Compound & Symmetry & Functional & Formation energy referenced to the P4/mmm phases of MgZr$_{2}$In and MgHf$_{2}$In [meV/atom] \\
\hline
orthorhombic MgHfZrIn & Pmmm, No. 47 & RPA@r2SCAN & -7.426 \\